{"compound": "monoclinic Zn5MgSSe5", "space_group": "Cm", "system": "antimony-for-zinc substitution (site 1 of 5), substitution level 1/15", "method": "r2SCAN+D3(BJ)", "remark": "doubtful: it includes the strain energy of another functional's geometry", "substitution energy E_sub [eV]": 3.23}
{"compound": "CaHg2", "space_group": "P6/mmm", "system": "(11-20) surface, 4.9 Å film", "method": "TASK", "WF [eV]": 2.80}
{"compound": "orthorhombic RuB", "space_group": "Immm", "system": "(010) surface, slab thickness = 9.8 Å", "method": "DFT-HSE06", "remark": "doubtful: it includes the strain energy of another functional's geometry", "surface formation energy [J/m²]": 3.42}
{"compound": "orthorhombic V5Ti", "space_group": "Cmmm", "method": "TM", "density of states N(E) averaged over approximately EF ± 0.2 eV [states/eV per atom]": 1.698}